Calculated properties

According to r²SCAN, a dangling bond on Si bonded to two C and one O, near the interface between SiO$_2$ and the underlying 3C-SiC(001) (0.8 Å into the 3C-SiC from interface 1) (remark: one site in one model; the same calculation in HSE06 failed its lab check) has an effective correlation energy U for defect charge q = 0 of 1.00 eV.